First-principles data

compound & symmetry & method & mean atomic volume [Å^3/atom] \\
\hline
ScRuGe & P-62m & DFT-r2SCAN & 16.1 \\